formula	symmetry	system	theory	remark	result
Hf$_2$Co$_2$Cu	P4/mbm	with the lattice vectors of Hf$_2$Co$_2$Au	r2SCAN	-	electronic DOS in a window of about ±0.2 eV centered on the Fermi energy 0.929 states/eV per atom; VRH shear modulus G 40.25 GPa; E$_{VRH}$ 109.8 GPa; elastic stiffness coefficient c$_{11}$ 161.7 GPa; elastic stiffness coefficient c$_{12}$ 101.9 GPa; elastic stiffness coefficient c$_{13}$ 130.1 GPa
Np$_2$Pd$_2$In	P4/mbm	-	PBEsol	not the ground state	electronic DOS in a window of about ±0.2 eV centered on the Fermi energy 3.415 states/eV per atom; DOS spin polarization near E$_F$ 84.38 %; VRH shear modulus G 25.88 GPa; E$_{VRH}$ 71.79 GPa; elastic stiffness coefficient c$_{11}$ 134.8 GPa; elastic stiffness coefficient c$_{12}$ 77.56 GPa
VNi$_3$	P6$_3$/mmc	-	MGGAC	-	electronic DOS in a window of about ±0.2 eV centered on the Fermi energy 0.803 states/eV per atom
CuFeBi	P4/nmm	uniaxial strain ε = -0.8% along [001]	LDA	-	electronic DOS in a window of about ±0.2 eV centered on the Fermi energy 0.536 states/eV per atom; DOS spin polarization near E$_F$ -20.89 %; maximum site-projected spin moment 2.296 μB; M$_{orb}$ for the most magnetic atomic species 0.120 μB; energy relative to the unstrained structure 0.286 meV/atom; uniaxial stress (tension positive) -0.689 GPa